{"formula": "tetragonal SnInTe2", "sg": "P4/mmm", "xc": "GGA-PBEsol", "mean atomic volume [Å³ per atom]": 29.9}
{"formula": "tetragonal ZrFe2SrO6", "sg": "P4/mmm", "xc": "rigid-ion Morse (force field)", "mean atomic volume [Å³ per atom]": 11.2}